[DD-RSH-CAM] cubic ordered ZnSe0.25S0.75 (P-43m), hydrogen-for-selenium substitution, an ordered alloy: minimum H–Zn interatomic distance in charge state +1 = 1.81 Å, displacement of H from the lattice site in charge state +1 = 0.62 Å, minimum H–Zn interatomic distance in charge state -1 = 1.69 Å, displacement of H from the lattice site in charge state -1 = 1.21 Å